bare amorphous HfO$_{2}$ substrate, reaction [C2H6N]* + Ru(tmm)(CO)3 → [C2H6N]Ru(tmm)(CO)2* + CO (Ru(tmm)(CO)3 = tricarbonyl(trimethylenemethane)ruthenium) at a full inhibitor layer of (dimethylamino)trimethylsilane (bound by SiMe3(NMe2) → SiC3H9* + C2H6N*; 0.8 per nm²), 1.19 nm² cell; rev-vdW-DF2//r2SCAN+rVV10 (remark: not checked against measurements; one patch of a glass that a learned potential made); reaction energy (from the separated reactants to the adsorbed products) 0.64 eV; reaction energy (from the separated reactants to the separated products) 1.02 eV
bare TiN(100), reaction RuCpEt(CO)2 → RuC9H10O2* (in which its C bonds to the surface's N; RuCpEt(CO)2 = dicarbonyl(cyclopentadienyl)(ethyl)ruthenium), 1.16 nm² cell; r2SCAN+rVV10 (remark: not checked against measurements); reaction energy (from the separated reactants to the adsorbed products) -1.43 eV